DFT results

* YBiTe3 [R3m]: r2SCAN+rVV10 and r2SCAN peak electromechanical coupling k² of the shear thickness mode 3.9 %, largest thin-film piezoelectric coefficient e31,f 0.50 C/m2, max. energy harvesting FoM 0.72 GPa
* rhabdophane-type CePO4: r2SCAN+U highest lattice vibrational frequency 1143 1/cm, highest LO phonon frequency at Γ 1136 1/cm, phonon band center 456 1/cm, Debye temp. (from avg. phonon frequency) 874 K, maximum phonon gap 320 1/cm, ZPVE 84.7 meV per atom
* BaZnSnS4 [Fdd2]: r²SCAN index of refraction for a-polarized light 2.232, index of refraction for b-polarized light 2.101, refractive index for light polarized along the c axis 2.315
* C4H6NiO6 [P21/c]: r2SCAN+U+rVV10 highest lattice vibrational frequency 3264 1/cm, highest LO phonon frequency at Γ 3264 1/cm, phonon band center 1008 1/cm, Debye temp. (from avg. phonon frequency) 1935 K, maximum phonon gap 1360 1/cm, ZPVE 187.5 meV per atom